Calculated properties

We ran PBEsol on a (010)-oriented Ti$_3$Mo$_2$Pt surface (Cmmm) (13.2 Å film) and found that its work function is 4.37 eV.

We ran HISS on a (100)-oriented CoPdNi$_2$ surface (I$\bar{4}$m2) (8.9 Å film) (remark: doubtful: the cells may be in different spin or electronic states, so their differences needn't come from the stated change) and found that its density of states within about 0.2 eV of the Fermi level is 0.213 states/eV per atom, its spin polarisation near the Fermi level is -12.49 % and its largest spin moment on one atom is 2.442 μB.

We ran optPBE-vdW on a neutral Sc vacancy in ScNi4Ga (Cmmm) (36-atom cell) and found that its density of states within about 0.4 eV of the Fermi level is 0.781 states/eV per atom.

When a (110)-oriented Nb$_3$SiN surface (Cmcm) (6.3 Å film) is calculated with r2SCAN, the surface energy is 2.41 J/m².

When $\mathrm{Si_{Ga}}$ (site 3 of 3) in Ga$_7$P$_6$As (R3) (1 in 14) is calculated with r2SCAN, the lattice constant a is 10.23 Å, the lattice constant c is 9.467 Å, the mean distance from the doped site to its 4 nearest neighbours is 2.302 Å and the change in volume per atom is -0.818 %.

When a (101)-oriented Fe$_4$Al$_3$ surface (I4/mmm) (8.7 Å film) is calculated with r2SCAN, the mean distance to the nearest neighbour is 2.471 Å, the distance between the film's outermost nuclei is 8.310 Å and the shortest distance between two atoms is 2.372 Å.

When Sc substituting for Ta (site 1 of 4) in Ta5Nb2MoC8 (C2/m) (1 in 10) is calculated with r²SCAN+D3(BJ), the density of states within about 0.4 eV of the Fermi level is 0.310 states/eV per atom.

When MgNb$_2$C (Cm) is calculated with vdW-DF3-opt2, the theoretical band gap is 0.00 eV.

We ran PBEsol on VTa$_2$NbC$_4$ (R3m) and found that its bulk modulus is 329 GPa.

When $\mathrm{Zn_{Co}}$ in Y$_2$CoNiB$_2$N$_2$ (P$\bar{4}$m2) (1 in 4) is calculated with PBEsol, the density of states within about 0.4 eV of the Fermi level is 0.355 states/eV per atom.

We ran LDA (VWN) on $\mathrm{Lu_{Au}}$ in L12-ordered Au$_3$Cu (1 in 24) and found that its density of states within about 0.4 eV of the Fermi level is 0.324 states/eV per atom.

We ran PBEsol on ScRuNiZn (F$\bar{4}$3m) and found that its volume is 13.9 Å³ per atom.

We ran PET-MAD-S 1.6+D3(BJ) (machine-learned potential) on InGa$_5$Se$_5$S (Cm) and found that its lowest optical phonon at the zone centre (negative if imaginary) is 53.97 cm⁻¹.

We ran TM on a (10-10) film of MgLaPd$_2$Ge$_2$ (about 8 Å thick (on the ordered crystal's own axes)) and found that its density of states within about 0.2 eV of the Fermi level is 0.573 states/eV per atom.

We ran HISS on RuPb$_2$ (P4$_2$/mnm) and found that its volume is 25.3 Å³ per atom.

When the (010) surface of AgMnO2 (C2/m) (8.6 Å film) is calculated with vdW-DF-C09 (remark: not the ground state), the largest spin moment on one atom is 3.686 μB.